r2SCAN+rVV10 gives fluorinated m-ZrO<sub>2</sub>(001) (7.5 bridging F nm⁻²) after exchange of 2.8 O nm⁻² for 2 F apiece (surface unit cell of 1.07 nm²) (remark: a rebuilt layer, which a real surface needn't reach; from a provisional projection) an average F–Zr ICOHP of added F bonded to 1 Zr of -6.95 eV and an average covalent bond order ICOBI between F and Zr for newly added F bonded to 1 Zr of 0.90.